We ran r2SCAN+U on rubidium hexafluorocobaltate(III) in C2/m and found that its mean atomic volume is 18 Å^3/atom.

When LiBaSeF in P4/nmm is calculated with the Wannier-Mott model (on r2SCAN's masses and permittivity), the excitonic binding energy E_B from the Mott–Wannier model is 0.342 eV and the Wannier exciton Bohr radius a_X is 5.4 Å.